Calculated properties

Crystal & Symmetry & Method & Result \\
\hline
Li1 Na1 Pd1 & Pnma & DFT (r2SCAN) & volume 18 Å³/atom \\
δ′-LiAl$_{3}$ & - & DFT (r2SCAN) & bulk modulus 70 GPa \\